{"formula": "tetragonal MgMn2O4", "sg": "I41/amd", "case": "neutral v_O defect, O-rich", "xc": "r2SCAN+U", "ΔE_f [eV]": 4.5}
{"formula": "tetragonal Be2SnGeAs4", "sg": "I-4", "case": "H_i defect, in the growth that favours it most", "xc": "r2SCAN with HSE06 band edges", "E_f(q = +1, E_F = E_VBM) [eV]": 1.35, "E_f(q = 0, E_F = E_VBM) [eV]": 2.61, "E_f(q = -1, E_F = E_VBM) [eV]": 3.04}
{"formula": "LaTi2O5", "sg": "Pmmn", "case": "(011) surface, ending in O over La", "xc": "r²SCAN", "Δz of surface O (positive away from the slab center) [Å]": -0.27}
{"formula": "LaBi3Te6", "sg": "P21/m", "case": "self-trapped electron", "xc": "r2SCAN+rVV10", "remark": "no self-trapped carrier was found", "polaron stabilization energy [eV]": 0.00}
{"formula": "monoclinic Ca3Al2P4", "sg": "C2/c", "case": "H_i defect", "xc": "DD-RSH-CAM", "(+1/−1) CTL above the VBM [eV]": 1.30, "(+1/−1) CTL below the CBM [eV]": 0.83}
{"formula": "monoclinic Cd3(AsO4)2", "sg": "P21/c", "case": "Cd_i defect, in the growth that favours it most", "xc": "r2SCAN with HSE06 band edges", "remark": "further charges may be stable", "formation energy with the Fermi level at midgap [eV]": -1.24}
{"formula": "trigonal Li3SmSb2", "sg": "P-3m1", "case": "Li_Sm defect, in the growth that favours it most", "xc": "r2SCAN with HSE06 band edges", "remark": "further charges may be stable", "E_f(q = 0, E_F = E_VBM) [eV]": 0.49, "E_f(q = -1, E_F = E_VBM) [eV]": 0.49, "E_f(q = -2, E_F = E_VBM) [eV]": 0.51}
{"formula": "monoclinic SiAs", "case": "H_i defect, in the growth that favours it most", "xc": "r2SCAN+rVV10 with HSE06 band edges", "E_f(q = +1, E_F = E_VBM) [eV]": 1.06, "E_f(q = 0, E_F = E_VBM) [eV]": 2.32, "E_f(q = -1, E_F = E_VBM) [eV]": 2.48}
{"formula": "Ca2AlSbO6", "sg": "P21/c", "case": "(10-1) surface, ending in 2 O over O", "xc": "r²SCAN", "surface energy per unit area [J/m²]": 1.6}
{"formula": "Y2Mo3Si4", "sg": "P21/c", "case": "(010) surface, ending in YMo over Si", "xc": "r²SCAN", "Δz of surface Mo (positive away from the slab center) [Å]": -0.26, "Δz of surface Y (positive away from the slab center) [Å]": 0.08}
{"formula": "tetragonal SrZnPF", "sg": "P4/nmm", "case": "O_P defect, in the growth that favours it most", "xc": "r2SCAN with HSE06 band edges", "remark": "further charges may be stable", "formation energy with the Fermi level at midgap [eV]": 2.00}
{"formula": "LuNiO3 perovskite", "sg": "P21/c", "case": "neutral v_Ni defect, site 2a at 0 0 0, Ni-rich", "xc": "r2SCAN+U", "ΔE_f [eV]": 4.0}
{"formula": "orthorhombic CaGaO(BO3)", "sg": "Ccc2", "case": "v_B defect, in the growth that favours it most", "xc": "r2SCAN with HSE06 band edges", "E_f(q = +3, E_F = E_VBM) [eV]": 1.14, "E_f(q = +2, E_F = E_VBM) [eV]": 0.68, "E_f(q = +1, E_F = E_VBM) [eV]": 1.90, "E_f(q = 0, E_F = E_VBM) [eV]": 4.43, "E_f(q = -1, E_F = E_VBM) [eV]": 7.48, "E_f(q = -2, E_F = E_VBM) [eV]": 11.27}
{"formula": "tetragonal PtCuIn4 (001) surface", "sg": "P4/mmm", "case": "terminated by Cu over 2 In and, on the other side, terminated by 2 In over Pt", "xc": "r²SCAN", "mean E_surf [J/m²]": 1.00, "average tensile surface stress (τ_11 + τ_22)/2 [N/m]": -0.4}
{"formula": "Ge2SbS3", "sg": "P21/m", "case": "(001) surface, ending in Ge over S", "xc": "r2SCAN+rVV10", "workfunction [eV]": 4.7}
{"formula": "SiC", "sg": "F-43m", "case": "Sn migration by the interstitial mechanism, 3C, charge +2", "xc": "HSE", "remark": "The final single points moved r2SCAN's barrier by +0.29 eV, so it depends on the k-points, or on which electronic state a run finds; In r2SCAN another form that isn't compact lies up to 0.3 eV below the one that the barrier counts from; At the lowest form or the saddle a carrier is only weakly bound, and spreads over much of the supercell; At the highest saddle the closed shell isn't the lowest electronic state", "migration energy (E_m) for three-dimensional transport [eV]": 4.13}
{"formula": "tetragonal BeZnSi2P4", "sg": "I-4", "case": "v_Si defect, site 2b at 0 0 0.5", "xc": "r2SCAN with HSE06 band edges", "remark": "further charges may be stable", "(+2/+1) CTL above the VBM [eV]": 0.43, "(+2/+1) CTL below the CBM [eV]": 1.54, "(+1/0) CTL above the VBM [eV]": 0.68, "(+1/0) CTL below the CBM [eV]": 1.29, "(0/−3) CTL above the VBM [eV]": 1.94, "(0/−3) CTL below the CBM [eV]": 0.03}
{"formula": "IrCl6F2", "sg": "P21/c", "xc": "r2SCAN+rVV10", "minimum Ir–F interatomic distance [Å]": 1.91, "distance between nearest chlorine atoms [Å]": 2.18, "minimum Ir–Cl interatomic distance [Å]": 2.31}
{"formula": "cubic Ba2DySbO6", "sg": "Fm-3m", "case": "Er_Dy defect, in the growth that favours it most", "xc": "r2SCAN with HSE06 band edges", "remark": "further charges may be stable", "formation energy with the Fermi level at midgap [eV]": 0.03}
{"formula": "alpha-Al2O3", "case": "F_O–O_i complex", "xc": "HSE", "remark": "F_O–O_i(0) has rearranged away from the named sites; F_O–O_i(-1) has rearranged away from the named sites", "metastable (0/−1) CTL above the VBM [eV]": 2.05, "metastable (0/−1) CTL below the CBM [eV]": 6.06}
{"formula": "CaF2", "sg": "Fm-3m", "case": "La on Ca's site next to La on Ca's site", "xc": "r²SCAN", "binding energy E_b (La_Ca• + La_Ca• ⇌ (La_Ca-La_Ca)••, positive means attraction) [eV]": -0.54, "binding energy E_b (La_Ca× + La_Ca• ⇌ (La_Ca-La_Ca)•, positive means attraction) [eV]": 0.45, "binding energy E_b (La_Ca× + La_Ca× ⇌ (La_Ca-La_Ca)×, positive means attraction) [eV]": 1.04}
{"formula": "anatase (TiO2)", "case": "v_O defect", "xc": "HSE", "M_tot (q = +2) [Bohr magnetons]": 0}
{"formula": "monoclinic Sr2P2S6", "sg": "P21/c", "case": "N_S defect, site 4e at 0.09 0.2 0.94, in the growth that favours it most", "xc": "r2SCAN with HSE06 band edges", "formation energy with the Fermi level at midgap [eV]": 1.65}
{"formula": "monoclinic HfZrO4", "sg": "P21", "xc": "r2SCAN with HSE06 band edges", "remark": "only lower bounds", "p-type pinning energy E_pin(p) − E_VBM [eV]": 1.02, "n-type doping limit below the CBM [eV]": 0.19}
{"formula": "α-SrAl2O4 (100) surface", "case": "terminated by O over 2 O, from the bulk band edges", "xc": "HSE", "ionisation energy [eV]": 7.4}
{"formula": "Ni4PdCu3", "sg": "P2/c", "xc": "r²SCAN", "magnetisation μ_0M [T]": 0.35, "degree of spin polarisation at the Fermi energy [%]": -65}
{"formula": "Cu2GeTe3", "sg": "Imm2", "case": "dilute Ga solute", "xc": "r2SCAN+rVV10", "remark": "it replaces Ge", "ΔH_sol at saturation [eV]": -0.13, "change in volume on solute incorporation [Å³ per solute atom]": -3.1}
{"formula": "tetragonal Hf2Pd2InBi (101) surface", "sg": "I-42d", "case": "terminated by HfBi over Pd and HfIn, from the bulk band edges", "xc": "r²SCAN", "CBM depth below vacuum [eV]": 3.7}
{"formula": "monoclinic ZrO2", "sg": "P21/c", "case": "Ti_Zr–Y_Zr complex", "xc": "r²SCAN", "relative energy of the most stable configuration found at 4.56 Å separation (q = -1, closest pair set to zero) [eV]": 0.15}
{"formula": "SrSnO3", "sg": "Imma", "xc": "r²SCAN", "energy above the hull (EAH) [meV per atom]": 0.0, "E_coh [eV per atom]": 5.19, "density [g/cm3]": 6.37, "formation enthalpy with spin-orbit coupling [eV per atom]": -2.473, "measured": "SrSnO3 (perovskite, Pnma): density 6.434 g/cm³ (from unit-cell volume)"}
{"formula": "2H-WSe2", "case": "Co_W defect", "xc": "r2SCAN+rVV10 with HSE06 band edges", "(+1/0) CTL above the VBM [eV]": 0.11, "(+1/0) CTL below the CBM [eV]": 1.39, "(0/−1) CTL above the VBM [eV]": 0.76, "(0/−1) CTL below the CBM [eV]": 0.74, "(−1/−2) CTL above the VBM [eV]": 1.06, "(−1/−2) CTL below the CBM [eV]": 0.44}
{"formula": "monoclinic BiRuSe", "sg": "P21/c", "case": "Sb_Se defect, in the growth that favours it most", "xc": "r2SCAN with HSE06 band edges", "E_f(q = 0, E_F = E_VBM) [eV]": 0.98, "E_f(q = -1, E_F = E_VBM) [eV]": 0.99}